| formula | symmetry | case | method | result |
|---|---|---|---|---|
| CoNi2AgAl4 | P4/mmm | neutral Ag vacancy, 32-atom cell | DFT (r2SCAN) | density of states within about 0.4 eV of the Fermi level 0.337 states/eV per atom; spin polarisation near the Fermi level -11.60 %; largest spin moment on one atom 1.146 μB |
| HfTiW₁₄ | Cmmm | point defect V_{W}[0] (site 6 of 6), 32-atom simulation cell | r²SCAN+SOC | density of states within about 0.4 eV of the Fermi level 0.527 states/eV per atom |
| Ge₄SiC | I4̄m2 | - | hybrid DFT (HSE06) | density of states within about 0.4 eV of the Fermi level 0.023 states/eV per atom |
| HfNiAl₅ | P4/mmm | point defect Ti_{Hf}, on 1 of 4 sublattice sites | DFT (LDA) | density of states within about 0.4 eV of the Fermi level 0.413 states/eV per atom |
| MoPd₂ | I4/mmm | point defect In_{Pd}, on 1 of 18 sublattice sites | HISS | density of states within about 0.4 eV of the Fermi level 0.542 states/eV per atom |
| Ba2Pd4AuGe3 | P-4m2 | - | DFT (r2SCAN) | density of states within about 0.4 eV of the Fermi level 0.513 states/eV per atom |
| CrB-type molybdenum monoboride | - | point defect Au_{Mo}, with 25% gold | r²SCAN+SOC | density of states within about 0.4 eV of the Fermi level 0.341 states/eV per atom |
| La₂Cu₃GaGe₄ | P4̄m2 | point defect In_{Ge} (site 1 of 3), on 1 of 16 sublattice sites | hybrid DFT (HSE06) | density of states within about 0.4 eV of the Fermi level 0.198 states/eV per atom |